PH3 adsorbed on bare Ru(10-10) (coverage 1.09 per nm², intact) was studied in RPBE (remark: at best metastable, as a reacted form is lower in r2SCAN+rVV10), where its shortest bond from adsorbate P to surface Ru equals 2.31 Å.